First-principles data

When interstitial H in amorphous InGaZnO4 (cooled at 3 K/ps) (168-atom sample no. 7) is calculated with DD-PBE0 (remark: a learned potential made the glass; the activation energy is too high, to judge by measurements), the minimax barrier for long-range diffusion starting at the lowest-energy site, charge state +1 is 1.17 eV.